Calculated properties

Within r2SCAN+rVV10, polar orthorhombic (Pca21) ZrO2 with uncompensated vacancies on 3.12% of the O sites ((001) film at 0% biaxial strain, Zr32O62 cell, single domain, axis 1 the long one and 3 along the polarization as counted from fluorite) (remark: not checked against measurements) is found to have a piezoelectric constant e33 of -2.03 C/m², a piezoelectric constant e31 of -1.49 C/m², a piezoelectric constant e32 of -1.84 C/m², a piezoelectric constant e15 of -0.23 C/m² and a piezoelectric constant e24 of 0.71 C/m².

Within r2SCAN+rVV10, a surface Al atom (bonded to 6 Ru and 3 Al, and to N of the adsorbate; 0.1 Å above the adsorbate-free surface's top heavy atom) beside reacted Sn(NMe2)4 (split into C6H18N3Sn (on Al and Ru) and C2H6N (on Al and Ru)) on clean (110)-oriented RuAl surface (surface coverage 1.00 nm⁻²) (remark: other products may be lower) is found to have a shortest bond length Al-Ru of 2.50 Å, a longest bond length Al-Ru of 2.75 Å, a shortest bond length Al-Al of 2.94 Å, a longest bond length Al-Al of 3.01 Å and a bond length Al-N (to the adsorbate) of 1.96 Å.

Within r2SCAN+rVV10//rev-vdW-DF2, Co(tmeda)Cl2 adsorbed on Co/Si-terminated CoSi(100) precovered with 14.1 Si per nm² (1.56 nm² cell, tmeda: tetramethylethylenediamine) (remark: the same calculation in rev-vdW-DF2 missed its lab check on clean surfaces; the surface itself rearranges; an adsorbed state may be short-lived; the slab's lower magnetic state isn't used) is found to have an adsorption energy (negative if bound) of -1.44 eV.

An O atom (bonded to 1 In and 2 Ga; 2.65 Å from the defect) at an O vacancy holding one H (charge -1; as H on metal; the missing O was bonded to 1 In and 3 Ga; nearest metals Ga at 1.5 Å, Ga at 2.1 Å, Ga at 2.1 Å, In at 2.3 Å and In at 3.5 Å) in amorphous oxide of In and Ga in the atomic ratio 1:5 was studied in DFT (r2SCAN) (remark: not checked against measurements; a learned potential made the glass; metals trap two of the electrons, and in HSE06 such forms are almost never as stable as charge +1; without the cell's charged background, about 0.2 eV higher per unit of positive charge; with the core hole its sign may differ), where its initial-state O 1s binding-energy shift (relative to its element's mean in the defect-free film) equals -0.09 eV and its initial-state O 1s binding-energy shift (relative to the same atom without the defect) equals -0.07 eV.

Pyridine adsorbed on OH-covered wurtzite CoO(0001) (5.7 bridging OH/nm²) as a model for the native oxide on Co (10 Pa gas pressure, 1.40 nm² cell) was studied in transition-state theory on rev-vdW-DF2//r2SCAN+rVV10 (remark: not checked against measurements; includes a rearrangement of the surface; this method nearly closes the oxide's gap), where its log10 of the equilibrium fractional coverage by the intact molecule, ignoring reactions (250 °C) equals -3.2.

Within B2GP-PLYP-D3(BJ)//ωB97X-D3(BJ), the gas-phase ion-pair formation e⁻ + Sn(NHMe)(NEtMe) → Sn(NEtMe)⁻ + NHMe⁺ (rearranged) + e⁻ (remark: not checked against measurements) is found to have a thermochemical threshold energy at 0 K of 8.26 eV.

Within DFT (r2SCAN), B on Si's site next to Sb on Si's site in diamond cubic Si in Fd-3m (charge 0, C3v symmetry, local vibrational mode: the highest of 2, 2-fold degenerate) is found to have a harmonic wavenumber of 637 cm-1, a harmonic wavenumber (64-site cell, one k-point) of 642 cm-1 and a harmonic wavenumber (¹⁰B in place of ¹¹B at the defect's B) of 662 cm-1.

Ge on Si's site next to interstitial O in α-quartz SiO2 in P3221 (charge +2, spin 1, about C1 symmetry) was studied in PBEsol on HSE06 geometries, where its net spin on all the Ge atoms equals 0.00 electrons, its net spin on all the O atoms equals 1.98 electrons and its net spin on all the Si atoms equals 0.03 electrons.

A Si atom (in H7NSi3; bonded to 3 H and N) of reacted trisilylamine (split into H7NSi3 (on Ni and Si), H (on Si) and H (on Ni)) on pristine NiSi(010) in the Pnma setting with b as the smallest lattice parameter (surface coverage 0.89 nm⁻²) was studied in PBEsol ΔSCF on r2SCAN+rVV10 geometries (remark: its lab check passed, but had no case like this; the thin slab distorts; the surface is metastable, as it has a lower form; other products may be lower), where its core-level Si 2p3/2 binding energy (from the Fermi level, calibrated to one measured line) equals 101.15 eV and its core-level Si 2p3/2 binding-energy shift (relative to the substrate's own line) equals 1.38 eV.

Within RPBE, the Σ79 (10 7 3)[-111] symmetric tilt grain boundary in bcc Mo (remark: not checked against measurements) is found to have a work of separation of 3.72 J/m².

Within hybrid DFT (HSE06), O-vacancy defect near the interface of an amorphous Al2O3 film on amorphous SiO2 (z = 3.7 Å into a-Al2O3 (z = 0 at interface 1), bonding neighbors: 3 Al) (remark: one site in one model; a metastable level; this method missed its lab check; includes rebonding) is found to have a vertical level above valence band of amorphous Al2O3 (charge +1 to 0) of 5.47 eV, a relaxation energy after the vertical transition (charge +1 to 0) of 2.90 eV, a vertical level above valence band of amorphous Al2O3 (charge 0 to +1) of 0.68 eV, a relaxation energy after the vertical transition (charge 0 to +1) of 1.89 eV and a mass-weighted displacement ΔQ between the charge states (+1/0) of 16.4 amu^½ Å.

Within scalar-relativistic PBE0, a neutral Co atom interacting with a neutral Ir atom in vacuum (lowest-energy state found, separate α and β spatial orbitals) (remark: unlike r2SCAN's) is found to have a net number of unpaired spins (1.5 Å apart) of 2 and a net number of unpaired spins (2 Å apart) of 4.

The reaction Ni(tfac)* + Cl* + Htfac(g) → Ni(tfac)2* + HCl(g) (tfac = trifluoroacetylacetonate) at a top Ni atom (originally bonded to 5 Cl) on NiCl2(10-14) (1.44 nm² cell) was studied in HSE06-D3(BJ)//r2SCAN+rVV10 (remark: not checked against measurements), where its reaction energy of the ligand's uptake equals 0.37 eV.

The reaction Mo(CO)6 → Mo(CO)5* + CO* at a full inhibitor layer of butyltrihydroxysilane (bound by Si(nBu)(OH)3 → SiC4H11O3* + ½ H2; 5.4 per nm²) on clean W(110) surface (10 Pa gas pressure, 1.48 nm² cell) was studied in transition-state theory on optB88-vdW//r2SCAN+rVV10 (remark: not checked against measurements; a structure isn't fully relaxed; from a constrained structure, not a true saddle; the inhibitors move aside, over an unknown barrier; with estimated vibrations), where its log10 of the rate constant of the reaction from the adsorbed state in s⁻¹ (250 °C) equals -72.5.

Within DFT (PBEsol), a 3-atom Ti cluster on a free monolayer of MoS2, with one top S in 16 missing (lowest form found, unreacted with the surface) (remark: the same calculation in r2SCAN+rVV10 missed its lab check; a cluster reacted with the surface in this method; the heaped form may be barely stable, or a saddle; the flat form isn't level) is found to have an energy per atom relative to the bulk metal of 1.17 eV and a binding energy per atom against free atoms (positive if bound) of 4.66 eV.

Within r2SCAN+rVV10, initially bare wurtzite ZnO(10-10) with 1.5 O/nm² each replaced by 2 Cl (surface area of 1.34 nm² per cell) is found to have a highest occupied level of the slab (relative to vacuum) of -6.46 eV and a lowest unoccupied level of the slab (relative to vacuum) of -5.14 eV.